According to r²SCAN, SnPbO<sub>4</sub> (P2/c) has a density of 8.43 g/cm³ and a crystal binding energy relative to isolated atoms of 4.27 eV atom⁻¹.
According to r2SCAN+rVV10, BiGaO2 (P21/c) has a density of 8.62 g/cm³, an energy relative to the most stable decomposition products of 102 meV/atom, a crystal binding energy relative to isolated atoms of 4.35 eV atom⁻¹ and a D(E<sub>F</sub>) of 0.11 per eV per atom.
At the r²SCAN level, Al4SiC4 (Pnma) shows a density of 3.04 g/cm³ and a crystal binding energy relative to isolated atoms of 5.70 eV atom⁻¹. As measured, Al4SiC4 (hexagonal, P63mc) has a density of 3.03 g/cm³.
At the r²SCAN level, CdBe2O3 (Pm) shows a density of 5.42 g/cm³, an energy relative to the most stable decomposition products of 52 meV/atom and a crystal binding energy relative to isolated atoms of 5.22 eV atom⁻¹.
At the r2SCAN+rVV10 level, TiPtYTe<sub>5</sub> (Pmmn) shows a density of 6.94 g/cm³, an energy relative to the most stable decomposition products of 137 meV/atom, a crystal binding energy relative to isolated atoms of 4.33 eV atom⁻¹ and a D(E<sub>F</sub>) of 0.21 per eV per atom.
According to r²SCAN, VSc<sub>2</sub>N<sub>3</sub> (Immm) has a density of 4.83 g/cm³, a crystal binding energy relative to isolated atoms of 6.36 eV atom⁻¹ and a D(E<sub>F</sub>) of 0.097 per eV per atom.
According to r²SCAN, Ga5Ge2Bi (P21) has a density of 6.44 g/cm³, an energy relative to the most stable decomposition products of 104 meV/atom, a crystal binding energy relative to isolated atoms of 2.93 eV atom⁻¹ and a D(E<sub>F</sub>) of 0.09 per eV per atom.
At the r²SCAN level, V<sub>2</sub>Pd<sub>3</sub>Se<sub>8</sub> (Pbam) shows a density of 6.11 g/cm³, an energy relative to the most stable decomposition products of 14 meV/atom and a crystal binding energy relative to isolated atoms of 3.81 eV atom⁻¹.
According to r²SCAN, BVO (P3<sub>1</sub>21) has a density of 5.55 g/cm³ and a crystal binding energy relative to isolated atoms of 5.04 eV atom⁻¹. In experiments on BiVO4 (pucherite, Pbcn), the density is 6.57 g/cm³.
According to r²SCAN, BiAuW<sub>5</sub> (R3m) has a density of 18.06 g/cm³, an energy relative to the most stable decomposition products of 670 meV/atom, a crystal binding energy relative to isolated atoms of 5.84 eV atom⁻¹ and a D(E<sub>F</sub>) of 0.41 per eV per atom.
At the r²SCAN level, Al<sub>7</sub>Be<sub>4</sub>BO<sub>16</sub> (P1) shows a density of 3.68 g/cm³, an energy relative to the most stable decomposition products of 35 meV/atom and a crystal binding energy relative to isolated atoms of 6.41 eV atom⁻¹.
At the r2SCAN+D4 level, antimony (R-3m) shows a density of 6.11 g/cm³, an energy relative to the most stable decomposition products of 36 meV/atom and a D(E<sub>F</sub>) of 0.14 per eV per atom. As measured, Sb (alpha (grey), rhombohedral, R-3m) has a density of 6.68 g/cm³ (298 K).
At the r²SCAN level, Ta<sub>3</sub>InN<sub>6</sub> (C2/m) shows a density of 7.58 g/cm³, an energy relative to the most stable decomposition products of 72 meV/atom, a crystal binding energy relative to isolated atoms of 6.47 eV atom⁻¹ and a D(E<sub>F</sub>) of 0.03 per eV per atom.
At the r²SCAN level, aluminium phosphate (P2<sub>1</sub>/c) shows a density of 2.78 g/cm³, an energy relative to the most stable decomposition products of 178 meV/atom and a crystal binding energy relative to isolated atoms of 5.74 eV atom⁻¹. When AlPO4 (hexagonal, P3121) is measured, the density is 2.59 g/cm³ (298 K).
According to r²SCAN, Sr3WCr2MnCu2 (P-3m1) has a density of 5.21 g/cm³, an energy relative to the most stable decomposition products of 122 meV/atom, a crystal binding energy relative to isolated atoms of 3.41 eV atom⁻¹ and a D(E<sub>F</sub>) of 0.48 per eV per atom.
According to r²SCAN, Mn3CoNiB5 (Cmcm) has a density of 6.79 g/cm³, an energy relative to the most stable decomposition products of 49 meV/atom, a crystal binding energy relative to isolated atoms of 5.34 eV atom⁻¹ and a D(E<sub>F</sub>) of 0.34 per eV per atom.